1. SrAsH (space group R3m), -1.5% biaxial strain in the (0001) plane: DFT-r2SCAN volume 22.0 Å³/atom
2. Cd$_{5}$OTe$_{4}$ (space group I$\bar{4}$m2, no. 119), ε_[001] = -3.6%, uniaxial: DFT-r2SCAN lattice constant a 4.546 Å, lattice constant c 28.86 Å, density 6.061 g/cm³, mean distance to the nearest neighbour 2.669 Å, shortest distance from Cd to its first shell of neighbours 2.337 Å, longest distance from Cd to its first shell of neighbours 2.812 Å
3. ZrTaCSn (space group P3m1, no. 156), P3m1 site ordering, fraction of unlike pairs = 33%: LAK (remark: doubtful: it includes the strain energy of another functional's geometry) energy of formation -0.53 eV/atom
4. Zr$_{2}$RuNiBi$_{2}$ (space group I$\bar{4}$2d, no. 122): DFT-HSE06 calculated smallest direct gap 1.009 eV, shear modulus (Hill average) 64.31 GPa, Young's modulus (Hill average) 165.9 GPa, elastic constant C11 229.3 GPa, elastic constant C12 82.24 GPa, elastic constant C13 83.05 GPa